Computed values

Ag2Zn8Ga(100) slab (C2/m), 13.4 Å film by LDA -> mean density of states in a window of roughly ±0.2 eV centred on EF 0.313 states/eV per atom
AgIn2Ga9 (P4/mmm) by r²SCAN-L -> mean density of states in a window of roughly ±0.4 eV centred on EF 0.381 states/eV per atom
InGa5N5As (Cm), neutral copper interstitial, 36-atom cell, from the pure elements by LDA (remark: doubtful: it includes the strain energy of another functional's geometry) -> E_f 2.24 eV
RuNi5(010) slab (Pmmn), 3.7 Å film by HSE06 -> work function Φ 4.34 eV
Zr2CuS4 (I4_1/amd) by HSE06 -> mean density of states in a window of roughly ±0.4 eV centred on EF 0.321 states/eV per atom
LiCaCl3 (R3c), yttrium dopant on a calcium site, 1 in 6 by HSE06 -> calculated maximum gap around the Fermi energy 5.772 eV, calculated highest occupied to lowest unoccupied eigenvalue gap 1.198 eV, net spin magnetic moment per cell 1 μ_B, largest on-site spin moment 0.527 μ_B
NbRu5Si4 (P4/mmm) by PBEsol -> lowest q = 0 optical phonon frequency ν_opt (minus sign if imaginary) 37.92 cm^-1
Ti2Co3Ni (R-3m), manganese dopant on a titanium site, 1 in 8 by r2SCAN (remark: doubtful: the cells may be in different spin or electronic states, so their differences needn't come from the stated change) -> mean density of states in a window of roughly ±0.4 eV centred on EF 0.914 states/eV per atom
ScIn4N5 (Cm), neutral indium vacancy (site 4 of 4), 30-atom cell by HSE06 -> calculated maximum gap around the Fermi energy 0.601 eV, calculated highest occupied to lowest unoccupied eigenvalue gap 0.367 eV, net spin magnetic moment per cell 3 μ_B, largest on-site spin moment 0.750 μ_B
Nb4NiGa (P4/mcc) by r2SCAN -> unit cell dimension a 6.268 Å, unit-cell parameter c 4.995 Å
Hf2SeTe3 (Pm), two-dimensional crystal, 1 layer by r²SCAN+D3(BJ) -> energy of cleavage 0.33 J/m^2
6H-ZnS (P63mc), Hg substituting for Zn (site 1 of 3), 16.7% Hg by WC -> calculated maximum gap around the Fermi energy 0.822 eV, calculated highest occupied to lowest unoccupied eigenvalue gap 0.822 eV [experiment: undoped ZnS (6H, P63mc): band gap = 3.84 eV]
TiFeAs (P-62m) by HSE06 -> mean density of states in a window of roughly ±0.4 eV centred on EF 0.363 states/eV per atom
NaBC (P-6m2), germanium dopant on a boron site, 1 in 12 by DD-RSH-CAM (remark: doubtful: the step to a band edge, which was taken from another method's bands, may not hold here) -> calculated maximum gap around the Fermi energy 0.716 eV, calculated highest occupied to lowest unoccupied eigenvalue gap 0.000 eV
Rh2Al5 (P6_3/mmc), magnesium dopant on an aluminum site (next to 8 Al and 4 Rh), 1 in 20 by r2SCAN -> mean density of states in a window of roughly ±0.4 eV centred on EF 0.231 states/eV per atom
HgZn3SeTe3 (P3m1), I substituting for Te (next to 1 Hg and 3 Zn), 1 in 12 by r²SCAN+rVV10 -> energy of substitution 0.89 eV
MnFe4Pd2Ni (P4/mmm) by PBEsol -> unit cell dimension a 2.625 Å, unit-cell parameter c 14.35 Å, density ρ 9.234 g/cm3, mean nearest-neighbour (NN) spacing 2.546 Å, avg. distance from Mn to its 12 NNs 2.578 Å
Ag3AuC4N4S4 (P1) by r2SCAN -> calculated band-gap energy 2.76 eV
Al2NP(110) slab (Pmc2_1), 9.0 Å film by HSE06 -> conduction band minimum below the vacuum level 3.15 eV
Sc3RhCu2 (P-3m1) by optB88-vdW (remark: doubtful: it includes the strain energy of another functional's geometry) -> E_form -0.58 eV atom⁻¹
NiAuIn2(11-20) slab (P-3m1), 4.2 Å film by AM05 -> work function Φ 4.04 eV
V2Ga, (110) slab, about 11 Å thick, with Al for the outermost Ga by PBEsol+DMFT -> maximum long-time d-shell magnetic moment in the paramagnetic phase 0.954 μ_B, maximum short-time (τ = 0) d-shell moment 2.146 μ_B, m*/m_band 1.711
TiTa2Mo5 (I4/mmm), neutral titanium on the molybdenum site (next to 8 Mo), 32-atom cell, from the pure elements by PET-OMat-S (machine-learned potential) -> E_f 0.01 eV
Sn3Si13 (Cm), Co substituting for Si (site 5 of 13), 1 in 26 by LDA -> calculated highest occupied to lowest unoccupied eigenvalue gap 0.000 eV
hafnium(IV) telluride (P6_3mc), neutral interstitial tellurium, 24-atom cell by r²SCAN+D3(BJ) -> mean density of states in a window of roughly ±0.4 eV centred on EF 0.359 states/eV per atom
Fe2Rh8PtAuGa4 (I4/mmm) by HSE12s (remark: doubtful: it relaxed to a cell whose proportions differ from the given one's by over 8%) -> volume per atom 14.0 Å3/atom
Co2PdNi2 (R-3m) by PBEsol -> mean density of states in a window of roughly ±0.2 eV centred on EF 1.198 states/eV per atom, spin polarization near the Fermi level -70.58 %, arithmetic mean of the Voigt and Reuss shear moduli 101.1 GPa, E_Hill 263.8 GPa, elastic constant C11 392.7 GPa, elastic constant C12 154.7 GPa
V5Ru2(100) slab (C2/m), 13.9 Å film by HSE06 -> mean density of states in a window of roughly ±0.2 eV centred on EF 0.587 states/eV per atom
KIn2ClBr2(110) slab (I4/mmm), 6.4 Å film by HLE16 -> conduction band minimum below the vacuum level 1.97 eV
YPt9Ga2 (P4/mmm), neutral platinum vacancy (site 2 of 4), 24-atom cell by PBEsol -> mean density of states in a window of roughly ±0.4 eV centred on EF 0.582 states/eV per atom
Zr4AgZn(110) slab (P4/mmm), 9.2 Å film by r2SCAN -> γ_surf 1.78 J/m^2
MnFeCo2Ni4 (C2/m), titanium dopant on a manganese site, 1 in 4 by BEEF-vdW -> mean density of states in a window of roughly ±0.4 eV centred on EF 0.982 states/eV per atom, spin polarization near the Fermi level -28.19 %, net spin magnetic moment per cell 39.15 μ_B, largest on-site spin moment 3.039 μ_B